With optB88-vdW//rev-vdW-DF2, we obtain for the surface reaction CH$_{3}$CH$_{2}$OH(ads) + N(CH$_{3}$)$_{2}$(ads) → HN(CH$_{3}$)$_{2}$(ads) + CH$_{3}$CH$_{2}$O(ads) on Mo(110) (remark: the same calculation in rev-vdW-DF2 missed its lab check) a reaction barrier referenced to the separately adsorbed reactants of 0.41 eV.
With optB88-vdW//rev-vdW-DF2, we obtain for the reaction NiCl* + H* → Ni* + HCl* on Ni/Si-terminated NiSi(111) (remark: the same calculation in rev-vdW-DF2 missed its lab check) a reaction barrier referenced to the separately adsorbed reactants of 2.21 eV.
Calculations on the reaction Ru(dmbd)(CO)3* + O* → Ru(CH3C(CH2)C(CH2)CH2)(CO)3* + OH* on Ru(10-15) (dmbd: 2,3-dimethylbutadiene) with rev-vdW-DF2 (remark: this method missed its lab check; the barrier may be too low, as DFT didn't follow the whole path; a much lower path may exist) yield a reaction barrier referenced to the separately adsorbed reactants of 2.26 eV.
With RPBE//rev-vdW-DF2, we obtain for the reaction Ti(N(CH3)2)3Cp(NH)* + H* → Ti(N(CH3)2)2Cp(NH)* + HN(CH3)2* on N/Ti-terminated TiN(100) (remark: a lower path, on which other bonds change too, may exist) a reaction barrier referenced to the separately adsorbed reactants of 0.55 eV.
Calculations on the reaction Rh(hfac)(CO)2* + O* → Rh(hfac)(CO)* + CO2* on Rh(211) (hfac: hexafluoroacetylacetonate) with r2SCAN+rVV10//rev-vdW-DF2 (remark: the same calculation in rev-vdW-DF2 missed its lab check; the saddle is only one stage's, and another may be higher; DFT didn't follow the whole path; the slab's lower magnetic state isn't used) yield a reaction barrier referenced to the separately adsorbed reactants of 1.41 eV.
With RPBE//rev-vdW-DF2, we obtain for the step in which adsorbed CCHCHCHC and adsorbed O react to give adsorbed CCHCHCC and adsorbed OH on Ir(211) a reaction barrier referenced to the separately adsorbed reactants of 1.64 eV.
With r2SCAN+rVV10//rev-vdW-DF2, we obtain for the reaction Mo((CH3)3CNH)N* + H* → MoN* + (CH3)3CNH2* on Mo/N-terminated β-Mo2N(001) (remark: the same calculation in rev-vdW-DF2 missed its lab check; the saddle is only one stage's, and another may be higher; DFT didn't follow the whole path) a reaction barrier referenced to the separately adsorbed reactants of 2.10 eV.
Calculations on the reaction H2* + I* → HI* + H* on Al-terminated Al3Ti(110) with optB88-vdW//rev-vdW-DF2 (remark: the same calculation in rev-vdW-DF2 missed its lab check) yield a reaction barrier referenced to the separately adsorbed reactants of 1.51 eV.